Calculated properties

## La2Fe17 (R-3m)
PET-OMat-S (machine-learned potential) results
volume: 14.1 Å³ per atom

## trigonal Nb6C5N (P-31m), -0.5% biaxial strain in the (0001) plane
r²SCAN results
density of states within about 0.4 eV of the Fermi level: 0.408 states/eV per atom
energy relative to the unstrained cell: 1.334 meV/atom
mean in-plane stress, positive in tension: -3.284 GPa